Calculated properties

Q: What does r²SCAN give for monoclinic Ca4CoNi2C5 in C2/m?
A: The electric field gradient (EFG) V_zz at cobalt nuclei is 11.9 ×10²¹ V/m², the EFG asymmetry parameter η at the Co site is 0.37, the magnitude of the Co quadrupole coupling constant is 120 MHz, the highest zero-field quadrupole resonance frequency of the Co nuclei is 25.4 MHz, the electric field gradient (EFG) V_zz at nickel nuclei is 8.77 ×10²¹ V/m² and the EFG asymmetry parameter η at the Ni site is 0.29.

Q: What does r²SCAN+rVV10 give for triclinic C12H7Cl4NO2S in P-1?
A: The electric field gradient (EFG) V_zz at nitrogen nuclei is -9.61 ×10²¹ V/m², the EFG asymmetry parameter η at the N site is 0.38, the magnitude of the N quadrupole coupling constant is 4.75 MHz, the highest zero-field quadrupole resonance frequency of the N nuclei is 4.02 MHz, the electric field gradient (EFG) V_zz at sulfur nuclei is 4.35 ×10²¹ V/m² and the EFG asymmetry parameter η at the S site is 0.13.

Task: estimate the r²SCAN+U+rVV10 result for BiCu3O2(SeO3)2Cl francisite.
Answer: electric field gradient (EFG) V_zz at chlorine nuclei -4.66 ×10²¹ V/m², EFG asymmetry parameter η at the Cl site 0.05, magnitude of the Cl quadrupole coupling constant 9.20 MHz and highest zero-field quadrupole resonance frequency of the Cl nuclei 4.60 MHz

Task: estimate the r²SCAN result for hexagonal BaC8 in P6/mmm.
Answer: electric field gradient (EFG) V_zz at barium nuclei -23.5 ×10²¹ V/m², EFG asymmetry parameter η at the Ba site 0.00, magnitude of the Ba quadrupole coupling constant 134 MHz and highest zero-field quadrupole resonance frequency of the Ba nuclei 67.1 MHz

Q: What does r²SCAN give for Ag4GaAl in P-1?
A: The electric field gradient (EFG) V_zz at gallium nuclei is 2.34 ×10²¹ V/m², the EFG asymmetry parameter η at the Ga site is 0.15, the magnitude of the Ga quadrupole coupling constant is 9.67 MHz, the highest zero-field quadrupole resonance frequency of the Ga nuclei is 4.85 MHz, the electric field gradient (EFG) V_zz at aluminum nuclei is 0.51 ×10²¹ V/m² and the EFG asymmetry parameter η at the Al site is 0.71.

Task: estimate the r²SCAN+rVV10 result for trigonal NaGaP2Se6 in P-31c.
Answer: electric field gradient (EFG) V_zz at sodium nuclei -0.164 ×10²¹ V/m², EFG asymmetry parameter η at the Na site 0.00, magnitude of the Na quadrupole coupling constant 0.411 MHz, highest zero-field quadrupole resonance frequency of the Na nuclei 0.206 MHz, electric field gradient (EFG) V_zz at gallium nuclei -1.24 ×10²¹ V/m² and EFG asymmetry parameter η at the Ga site 0.00

Task: estimate the r²SCAN+rVV10 result for C8H14N4NiO8 in C2/c.
Answer: electric field gradient (EFG) V_zz at nickel nuclei -1.02 ×10²¹ V/m², EFG asymmetry parameter η at the Ni site 0.18, magnitude of the Ni quadrupole coupling constant 4.01 MHz and highest zero-field quadrupole resonance frequency of the Ni nuclei 2.01 MHz

Task: estimate the r²SCAN result for monoclinic K3SrAm2O6 in C2/m.
Answer: electric field gradient (EFG) V_zz at strontium nuclei 9.81 ×10²¹ V/m², EFG asymmetry parameter η at the Sr site 0.19, magnitude of the Sr quadrupole coupling constant 72.4 MHz and highest zero-field quadrupole resonance frequency of the Sr nuclei 12.0 MHz